First-principles data

transition-state theory on rev-vdW-DF2//r²SCAN+rVV10 gives the reaction HfCl4 → HfCl4* (between the inhibitors) at a full inhibitor layer of butanal (bound by butanal → C4H7O* + ½ H2; 3.8 per nm²) on clean Ru(0001) (1.57 nm² slab cell, gas phase at 10 Pa) (remark: not checked against measurements; from a constrained structure, not a true saddle; the inhibitors move aside, over an unknown barrier; the top may be a constrained point on the way into the layer; with estimated vibrations) a lg(r_net / s⁻¹) per site, competing pathways excluded, T = 150 °C of 1.0, a lg(r_net / s⁻¹) per site, competing pathways excluded, T = 250 °C of 0.7 and a lg(r_net / s⁻¹) per site, competing pathways excluded, T = 350 °C of 0.5.
transition-state theory on r²SCAN+rVV10 gives the reaction AlMe3 → AlMe2* + Me* (AlMe3 = trimethylaluminium) at a full inhibitor layer of aniline (bound by aniline + OH* → C6H6N* + H2O; 4.5 per nm²) on amorphous Al2O3 with 7.2 OH per nm² (1.11 nm² cell, gas at 10 Pa) (remark: not checked against measurements; from a constrained structure, not a true saddle; in the adsorbed product the ligand only bridges to the surface; one patch of a glass that a learned potential made; the product can fall back, so it assumes a further step that takes 1 s; the slab has a lower form; with estimated vibrations) a lg(r_net / s⁻¹) per site, competing pathways excluded, T = 150 °C of -32.8, a lg(r_net / s⁻¹) per site, competing pathways excluded, T = 250 °C of -29.6 and a lg(r_net / s⁻¹) per site, competing pathways excluded, T = 350 °C of -27.3.